Computed values

* cubic TlS (thallium sulfide) (Fm-3m), partner: SrTiO3(001), face: (1 0 0): r2SCAN work of adhesion to SrTiO3(001) (r2SCAN) 0.78 J m⁻²